1. Sn5MgO6 [Pm], at 5 GPa: HSE06@PBE calculated energy gap 1.03 eV